Relaxed structures from a DFT study of Ni(iPr-amd)2 adsorbed on Ni/Si-terminated NiSi(111) precovered with 2.6 H per nm²

They can include metastable forms and reference structures, such as a clean host or a free molecule. Learned potentials proposed many of the starting structures, and made any amorphous part.

A slab (C16H38N4Ni57Si64), relaxed in rev-vdW-DF2 with the first 68 atoms held:
179
Lattice="12.7812 0 0 -2.3901 12.0786 0 0 0 27.5" pbc="T T F"
Si 12.391 1.375 6
Si 5.402 4.395 6
Si 11.195 7.415 6
Si 4.207 10.434 6
Ni 7.761 0.351 6.214
Ni 0.773 3.371 6.214
Ni 6.566 6.391 6.214
Ni -0.422 9.41 6.214
Si 2.795 2.331 6.349
Si 8.588 5.351 6.349
Si 1.6 8.37 6.349
Si 7.393 11.39 6.349
Si 8.068 2.721 6.425
Si 1.08 5.741 6.425
Si 6.873 8.76 6.425
Si -0.115 11.78 6.425
Ni 10.09 1.681 6.56
Ni 3.102 4.701 6.56
Ni 8.895 7.721 6.56
Ni 1.907 10.74 6.56
Si 5.46 0.657 6.774
Si 11.253 3.677 6.774
Si 4.265 6.697 6.774
Si 10.058 9.716 6.774
Ni 4.741 2.824 7.511
Ni 10.534 5.844 7.511
Ni 3.546 8.863 7.511
Ni 9.339 11.883 7.511
Ni 1.213 1.257 7.78
Ni 7.007 4.277 7.78
Ni 0.018 7.296 7.78
Ni 5.811 10.316 7.78
Si 7.483 0.404 8.517
Si 0.494 3.424 8.517
Si 6.288 6.443 8.517
Si -0.701 9.463 8.517
Ni 8.646 2.4 8.731
Ni 1.658 5.42 8.731
Ni 7.451 8.439 8.731
Ni 0.463 11.459 8.731
Si 10.668 1.36 8.866
Si 3.16 1.75 8.942
Si 3.68 4.379 8.866
Si 8.953 4.77 8.942
Si 9.473 7.399 8.866
Si 1.965 7.789 8.942
Si 2.485 10.419 8.866
Si 7.758 10.809 8.942
Ni 5.182 0.71 9.077
Ni 10.975 3.73 9.077
Ni 3.987 6.749 9.077
Ni 9.78 9.769 9.077
Si 6.345 2.706 9.291
Si -0.643 5.725 9.291
Si 5.15 8.745 9.291
Si -1.838 11.765 9.291
Ni -0.167 1.853 10.028
Ni 5.627 4.873 10.028
Ni -1.362 7.892 10.028
Ni 4.432 10.912 10.028
Ni 9.087 0.286 10.296
Ni 2.099 3.305 10.296
Ni 7.892 6.325 10.296
Ni 0.903 9.345 10.296
Si 8.368 2.453 11.033
Si 1.38 5.472 11.033
Si 7.173 8.492 11.033
Si 0.185 11.512 11.033
Ni 3.745 1.426 11.287
Ni 9.519 4.472 11.269
Ni 2.549 7.494 11.271
Ni 8.287 10.516 11.274
Si 11.547 3.394 11.421
Si 4.051 3.788 11.44
Si 4.558 6.398 11.423
Si 9.824 6.838 11.432
Si 10.295 9.432 11.431
Si 2.843 9.872 11.434
Si 5.769 0.351 11.49
Si 11.021 0.792 11.461
Ni -2.14 11.792 11.537
Ni 6.066 2.71 11.587
Ni -0.927 5.758 11.577
Ni 4.852 8.763 11.552
Si 7.225 4.742 11.738
Si 0.266 7.733 11.716
Si 1.447 1.698 11.75
Si 5.999 10.797 11.845
Ni 0.732 3.882 12.548
Ni 7.705 0.932 12.646
Ni 6.48 6.943 12.597
Ni -0.56 9.895 12.601
Ni 9.958 2.344 12.842
Ni 2.951 5.316 12.809
Ni 8.728 8.377 12.849
Ni 1.742 11.364 12.888
Si 9.098 4.341 13.643
Ni 10.274 6.39 13.609
Ni 3.271 9.351 13.608
Ni 11.552 0.389 13.654
Si 3.392 1.354 13.675
Ni 4.514 3.416 13.654
Si 2.139 7.297 13.66
Si 7.936 10.434 13.666
Ni -0.19 7.486 13.843
Si -1.549 11.524 13.817
Ni 1.075 1.652 13.926
Si 6.502 2.409 13.924
Ni 6.789 4.66 13.885
Si -0.595 5.261 13.947
Si 5.33 8.479 13.884
Si 11.917 2.794 13.957
Si 4.852 5.825 13.973
Si 10.658 8.69 14.076
Ni 5.585 10.76 14.059
Si 8.102 6.596 14.242
Si 1.034 9.49 14.189
Si 9.361 0.667 14.335
Si 2.306 3.615 14.276
Si 3.341 11.475 14.497
Ni 7.181 0.835 15.384
H 10.478 9.289 15.456
H 0.649 9.729 15.616
H 2.059 3.984 15.722
H 7.864 6.815 15.709
N 9.352 1.041 16.119
H 12.066 0.498 16.226
H 5.191 3.421 16.201
H 0.467 11.795 16.205
H 10.855 3.198 16.311
H 7.307 8.966 16.32
N 3.288 11.534 16.342
H 4.769 1.283 16.587
C 8.945 2.301 16.627
N 7.66 2.447 16.708
H 7.488 4.544 16.654
H 7.566 11.236 16.669
H 9.62 4.336 16.92
H 1.843 9.421 16.926
C 9.996 3.306 16.992
N 5.051 10.166 17.037
C 3.783 10.355 17.001
C 10.086 0.164 17.092
C 4.743 0.329 17.136
C 11.586 0.442 17.212
C 5.567 3.744 17.18
H 5.089 8.06 17.219
C 0.878 11.997 17.203
C 7.09 3.707 17.262
H 5.224 4.78 17.326
C 7.085 8.82 17.386
H 3.139 8.368 17.531
C 2.749 9.395 17.538
H 2.699 0.765 17.622
H 7.438 7.818 17.673
C 5.589 8.945 17.666
H 11.801 1.374 17.756
H 0.699 11.124 17.845
H 9.666 11.692 17.768
H 5.113 3.124 17.964
H 10.373 3.144 18.015
H 7.659 9.554 17.971
H 5.961 12.023 18.383
C 9.415 0.199 18.463
C 5.312 0.56 18.536
H 6.339 0.947 18.483
H 2.463 9.64 18.572
C 7.488 3.907 18.733
H 9.518 1.186 18.941
H 8.563 4.039 18.89
H 4.689 1.284 19.079
H 6.981 4.805 19.117
H 7.512 11.547 19.126
H 2.931 11.71 19.127
C 5.371 8.926 19.187
H 7.151 3.048 19.334
H 4.315 8.883 19.475
H 5.874 8.048 19.62
H 5.814 9.825 19.64

A slab (C16H38N4Ni57Si64), relaxed in rev-vdW-DF2 with the first 68 atoms held:
179
Lattice="12.7812 0 0 -2.3901 12.0786 0 0 0 27.5" pbc="T T F"
Si 12.391 1.375 6
Si 5.402 4.395 6
Si 11.195 7.415 6
Si 4.207 10.434 6
Ni 7.761 0.351 6.214
Ni 0.773 3.371 6.214
Ni 6.566 6.391 6.214
Ni -0.422 9.41 6.214
Si 2.795 2.331 6.349
Si 8.588 5.351 6.349
Si 1.6 8.37 6.349
Si 7.393 11.39 6.349
Si 8.068 2.721 6.425
Si 1.08 5.741 6.425
Si 6.873 8.76 6.425
Si -0.115 11.78 6.425
Ni 10.09 1.681 6.56
Ni 3.102 4.701 6.56
Ni 8.895 7.721 6.56
Ni 1.907 10.74 6.56
Si 5.46 0.657 6.774
Si 11.253 3.677 6.774
Si 4.265 6.697 6.774
Si 10.058 9.716 6.774
Ni 4.741 2.824 7.511
Ni 10.534 5.844 7.511
Ni 3.546 8.863 7.511
Ni 9.339 11.883 7.511
Ni 1.213 1.257 7.78
Ni 7.007 4.277 7.78
Ni 0.018 7.296 7.78
Ni 5.811 10.316 7.78
Si 7.483 0.404 8.517
Si 0.494 3.424 8.517
Si 6.288 6.443 8.517
Si -0.701 9.463 8.517
Ni 8.646 2.4 8.731
Ni 1.658 5.42 8.731
Ni 7.451 8.439 8.731
Ni 0.463 11.459 8.731
Si 10.668 1.36 8.866
Si 3.16 1.75 8.942
Si 3.68 4.379 8.866
Si 8.953 4.77 8.942
Si 9.473 7.399 8.866
Si 1.965 7.789 8.942
Si 2.485 10.419 8.866
Si 7.758 10.809 8.942
Ni 5.182 0.71 9.077
Ni 10.975 3.73 9.077
Ni 3.987 6.749 9.077
Ni 9.78 9.769 9.077
Si 6.345 2.706 9.291
Si -0.643 5.725 9.291
Si 5.15 8.745 9.291
Si -1.838 11.765 9.291
Ni -0.167 1.853 10.028
Ni 5.627 4.873 10.028
Ni -1.362 7.892 10.028
Ni 4.432 10.912 10.028
Ni 9.087 0.286 10.296
Ni 2.099 3.305 10.296
Ni 7.892 6.325 10.296
Ni 0.903 9.345 10.296
Si 8.368 2.453 11.033
Si 1.38 5.472 11.033
Si 7.173 8.492 11.033
Si 0.185 11.512 11.033
Ni 2.539 7.481 11.24
Ni 3.722 1.453 11.261
Ni 9.537 4.46 11.306
Ni 8.326 10.498 11.253
Si 5.736 0.365 11.419
Si 11.039 0.781 11.432
Si 4.035 3.822 11.424
Si 4.558 6.418 11.439
Si 10.325 9.407 11.427
Si 11.579 3.414 11.458
Si 9.856 6.802 11.5
Ni 4.854 8.776 11.547
Si 2.84 9.845 11.461
Ni 6.063 2.735 11.561
Ni -0.899 5.75 11.578
Ni -2.124 11.787 11.578
Si 7.231 4.729 11.724
Si 0.25 7.752 11.729
Si 6.044 10.76 11.743
Si 1.421 1.734 11.765
Ni 7.687 0.861 12.535
Ni -0.514 9.942 12.563
Ni 6.45 6.908 12.715
Ni 9.924 2.295 12.793
Ni 0.656 3.999 12.77
Ni 2.964 5.369 12.838
Ni 1.745 11.402 12.827
Ni 8.728 8.332 12.868
Ni 11.489 0.418 13.644
Si 3.328 1.345 13.643
Ni 4.534 3.392 13.586
Si 2.202 7.421 13.626
Si 7.96 10.428 13.624
Si 9.154 4.326 13.691
Ni 10.387 6.416 13.727
Ni 3.317 9.507 13.677
Si 5.3 8.487 13.85
Ni 1.011 1.606 13.929
Si 6.468 2.299 13.912
Ni 6.834 4.549 13.877
Ni -0.154 7.657 13.871
Ni 5.622 10.704 13.905
Si -1.711 11.416 13.94
Si 11.826 2.795 13.995
Si 10.678 8.822 13.971
Si 3.683 11.882 14.005
Si 4.854 5.696 14.115
Si 9.258 0.576 14.226
Si 2.368 3.581 14.249
Si 1.086 9.643 14.23
Si 8.157 6.507 14.273
Si -0.427 5.413 14.431
Ni 10.606 4.131 15.406
H 4.653 6.136 15.552
H 7.872 8.702 15.584
H 8.955 0.903 15.666
H 2.295 3.779 15.725
H 0.798 9.954 15.682
H 11.374 0.917 16.041
H -0.045 7.542 16.024
N 8.115 6.734 16.061
N 0.124 5.511 16.194
H 2.465 6.931 16.362
C 7.833 8.13 16.526
H 6.965 2.909 16.564
H 5.658 7.83 16.641
N 9.016 4.641 16.698
C 0.32 6.847 16.814
H 9.482 2.674 16.946
N -0.664 3.443 16.871
C 8.241 5.676 16.942
H 9.925 8.619 16.86
H 6.212 9.489 16.922
C 0.234 4.393 16.989
C 11.498 1.003 17.129
H 0.657 1.842 17.104
C 1.756 7.284 17.127
H 1.8 8.384 17.137
C 6.446 8.431 17.119
C 8.964 8.683 17.392
H 11.929 0.051 17.478
C -0.332 2.126 17.512
C 7.465 2.773 17.534
C 8.87 3.395 17.51
H 2.254 4.907 17.527
H 10.511 1.113 17.597
H 8.766 9.743 17.613
H 7.558 1.689 17.707
H 11.142 6.728 17.739
C 1.425 4.32 17.926
H 6.311 5.834 17.86
H 1.772 3.289 18.049
C -0.616 7.024 18.01
H 2.1 6.931 18.11
C 7.364 5.776 18.171
H 6.394 8.274 18.205
H 6.81 3.177 18.317
H -0.625 8.078 18.328
H 9.063 8.152 18.352
H 7.598 6.693 18.725
H 10.495 3.976 18.822
C 9.508 3.502 18.897
H 1.173 4.708 18.925
H 7.483 4.941 18.853
H -0.296 6.419 18.873
C -0.233 2.164 19.062
H 9.636 2.495 19.32
H 0.691 1.669 19.398
H 11.704 1.63 19.517
H -0.234 3.179 19.472
H 8.906 4.077 19.612
